Simulation summary

Task: estimate the r2SCAN+rVV10 result for the reaction Si-CH3 + H2 → Si-H + CH4 of one molecule with one Si-CH3 bond in hydrogenated amorphous silicon carbide (SiC:H) with 42% H (modelled as Si40C44H60) (at one 1.88 Å bond picked as typical, with the attacked Si bonded to 4 C, and the leaving C to 3 H and 1 Si at angles of 109°, 112° and 113° to the bond) (remark: barely checked against measurements; the glass is a bond-switching model; other bonds change too; probably about 0.2 eV too low, to judge by coupled cluster on molecules).
Answer: ETS (vs. free gas + empty glass) 2.91 eV and ΔE‡ relative to the molecule's lowest minimum beside the bond 2.73 eV

Task: estimate the rev-vdW-DF2//r2SCAN+rVV10 result for the reaction [C6H13S]* + MoO2Cl2 → Cl* + [C6H13S]MoO2Cl at a full inhibitor layer of hexanethiol (bound by HexSH → C6H13S* + ½ H2; 5.6 per nm²), less one molecule per cell, on clean TiN(100) (1.78 nm² supercell) (remark: not checked against measurements; a lower path may exist; from a constrained structure, not a true saddle; its electronic state is in doubt; the top may be a constrained point on the way into the layer).
Answer: apparent activation energy relative to the separated reactants -0.06 eV

Task: estimate the HSE06-D3(BJ)//r2SCAN+rVV10 result for the reaction O-H* + Ru(acac)2(CO)2 → O-Ru(acac)(CO)2* + Hacac (Ru(acac)2(CO)2 = bis(acetylacetonato)dicarbonylruthenium) at a full inhibitor layer of (dimethylamino)trimethylsilane (bound by SiMe3(NMe2) + H* → SiC3H9* + C2H7N; 2.8 per nm²), less one molecule per cell, on a-SiO2 (4.1 OH/nm²) (1.45 nm² supercell) (remark: not checked against measurements; one patch of a glass that a learned potential made; the slab has a lower form; the top may be a constrained point on the way into the layer).
Answer: apparent activation energy relative to the separated reactants 0.88 eV and change in transition-state energy due to the inhibitor (inhibited − uninhibited, most favorable site on each) 1.28 eV

Q: What does r2SCAN+rVV10 give for the reaction HfCp(NMe2)3 → C11H22HfN3* + H* (by C-H scission; HfCp(NMe2)3 = (cyclopentadienyl)tris(dimethylamido)hafnium) at a full inhibitor layer of trichloro(propyl)silane (bound by Si(nPr)Cl3 → SiC3H7* + 3 Cl*; 1.3 per nm²) on W (110), bare (1.48 nm² supercell) (remark: not checked against measurements; the inhibitors move aside, over an unknown barrier)?
A: The apparent activation energy relative to the separated reactants is -0.45 eV, the transition-state energy relative to the adsorbed state is 0.56 eV, the change in transition-state energy due to the inhibitor (inhibited − uninhibited, most favorable site on each) is 2.76 eV and the reaction energy from the separated reactants to the adsorbed products is -1.57 eV.

Q: What does r2SCAN+rVV10 give for the reaction Mo(CO)6 → Mo(CO)5* + CO* at a full inhibitor layer of pivalic acid (bound by tBuCOOH → C5H9O* + O* + ½ H2; 2.6 per nm²) on Mo (110), bare (1.54 nm² supercell) (remark: not checked against measurements)?
A: The apparent activation energy relative to the separated reactants is 2.14 eV, the transition-state energy relative to the adsorbed state is 2.59 eV, the change in transition-state energy due to the inhibitor (inhibited − uninhibited, most favorable site on each) is 7.45 eV and the reaction energy from the separated reactants to the adsorbed products is -0.40 eV.

Q: What does r2SCAN+rVV10 give for the reaction Hf(MeCp)2Me(OMe) → C14H19HfO* + H* (by C-H scission; Hf(MeCp)2Me(OMe) = methoxo(methyl)bis(methylcyclopentadienyl)hafnium) at a full inhibitor layer of acetic acid (bound by AcOH → C2H3O2* + ½ H2; 7.6 per nm²) on Ru (0001), bare (1.57 nm² supercell) (remark: not checked against measurements; from a constrained structure, not a true saddle; the inhibitors move aside, over an unknown barrier)?
A: The apparent activation energy relative to the separated reactants is 3.78 eV, the transition-state energy relative to the adsorbed state is 4.38 eV and the change in transition-state energy due to the inhibitor (inhibited − uninhibited, most favorable site on each) is 6.10 eV.

Task: estimate the HSE06-D3(BJ)//r2SCAN+rVV10 result for the reaction Ru(tmm)(CO)3 → Ru(tmm)(CO)2* + CO (Ru(tmm)(CO)3 = tricarbonyl(trimethylenemethane)ruthenium) at a full inhibitor layer of butyltrihydroxysilane (bound by Si(nBu)(OH)3 + NH2* → SiC4H11O3* + NH3; 3.4 per nm²) on amorphous Si3N4 surface with 4.3 NH2 nm⁻² and 4.3 NH nm⁻² (1.16 nm² supercell) (remark: not checked against measurements; from a constrained structure, not a true saddle; its edge-sharing tetrahedra may be unusually reactive; one patch of a glass that a learned potential made; the slab has a lower form).
Answer: apparent activation energy relative to the separated reactants 3.99 eV, transition-state energy relative to the adsorbed state 4.52 eV and change in transition-state energy due to the inhibitor (inhibited − uninhibited, most favorable site on each) 3.14 eV

Q: What does rev-vdW-DF2//r2SCAN+rVV10 give for the reaction [C2H3O2]* + Mo(C6H6)2 → [C2H3O2]Mo(C6H6)* + C6H6 at a full inhibitor layer of acetic acid (bound by AcOH + OH* → C2H3O2* + H2O; 5.4 per nm²) on a-Al2O3 (7.2 OH/nm²) (1.11 nm² supercell) (remark: not checked against measurements; a structure isn't fully relaxed; from a constrained structure, not a true saddle; one patch of a glass that a learned potential made; the reference layer relaxed to a lower form; the slab has a lower form)?
A: The apparent activation energy relative to the separated reactants is 1.02 eV.

Task: estimate the r2SCAN on r2SCAN+rVV10 geometries result for the reaction Si-O + H2O → Si-OH + H-O of one molecule with one Si-O bond in vitreous MgSiO3 (attack on Si bonded to 4 O, cleaving one typical 1.62 Å bond to O that bridges 2 Si at 122°) (remark: barely checked against measurements; a learned potential made the glass; other bonds change too; probably about 0.2 eV too low, to judge by coupled cluster on molecules; the search is unsure in glasses with a metal; the highest of 2 saddles; the attacked bond doesn't fully break).
Answer: ETS (vs. free gas + empty glass) 1.03 eV

Q: What does rev-vdW-DF2 on r2SCAN+rVV10 geometries give for the reaction Si-O + H2 → Si-H + H-O of one molecule with one Si-O bond in fluorinated silicate glass (SiOF) containing 7 at.% F (Si36F8O68 cell) (for a single 1.62 Å bond selected for its low transition-state energy, attacked Si coordinated by 1 F and 3 O, leaving O by 2 Si, Si–O–Si angle 122°) (remark: barely checked against measurements; the glass is a bond-switching model; probably about 0.2 eV too low, to judge by coupled cluster on molecules)?
A: The ETS (vs. free gas + empty glass) is 2.22 eV and the ΔE‡ relative to the molecule's lowest minimum beside the bond is 2.29 eV.

Q: What does rev-vdW-DF2 on r2SCAN+rVV10 geometries give for the reaction As-As + H2O → As-OH + H-As of one molecule with one As-As bond in vitreous As2Se3 (at one 2.48 Å bond picked as typical, with the attacked As bonded to 2 Se and 1 As, and the leaving As to 2 Se and 1 As at angles of 87° and 88° to the bond) (remark: barely checked against measurements; a learned potential made the glass; other bonds change too; probably about 0.2 eV too low, to judge by coupled cluster on molecules)?
A: The ETS (vs. free gas + empty glass) is 1.70 eV and the ΔE‡ relative to the molecule's lowest minimum beside the bond is 2.13 eV.

Q: What does PBE0-D3(BJ) on r2SCAN+rVV10 geometries give for the reaction Si-N + HF → Si-F + H-N of one molecule with one Si-N bond in amorphous SiCN:H with a hydrogen content of 21 at.% (simulation cell Si46N32C26H28) (for a single 1.77 Å bond selected for its low transition-state energy, attacked Si coordinated by 1 H and 3 N, leaving N by 3 Si at 113° and 116° to that bond) (remark: barely checked against measurements; the glass is a bond-switching model; this glass's gap and easiest reactions may be those of defects; probably about 0.2 eV too low, to judge by coupled cluster on molecules)?
A: The ETS (vs. free gas + empty glass) is -0.16 eV and the ΔE‡ relative to the molecule's lowest minimum beside the bond is 0.27 eV.